Compound; Symmetry; System; Method; Cutoff frequency for 50% of the phonon heat transport [cm-1]; Cutoff frequency for 90% of the phonon heat transport [cm-1]
Zr2N2S; P63/mmc; at 300 K; r2SCAN; 104; 228
ordered SrSe0.5S0.5; R-3m, rhombohedral; at 300 K; r2SCAN+rVV10; 68; 122
ordered CdSn0.5Ge0.5As2; I-4, tetragonal; at 300 K; r2SCAN+rVV10; 26; 75
AuOCl; R-3, rhombohedral; at 600 K; r2SCAN; 28; 73
ScOI; C2/m, monoclinic; at 600 K; r2SCAN+rVV10; 65; 468
BaCa2Bi2; P-3m1; at 600 K; r2SCAN+rVV10; 38; 64
AgInSnS4; Imma, orthorhombic; at 300 K; r2SCAN; 29; 113
alpha-Ti3AlC2; -; at 300 K; r2SCAN; 188; 270